Computed values

1. melt-quenched amorphous InGaZnO₄ (quench rate 270 K/ps), In atom (bonded to 5 O at 2.07 to 2.34 Å), defect-free, melt-quenched sample 8: LAK on r2SCAN geometries (remark: such values missed their lab check, which had only other elements; a learned potential made the glass) quadrupole coupling C_Q of ¹¹⁵In 209 MHz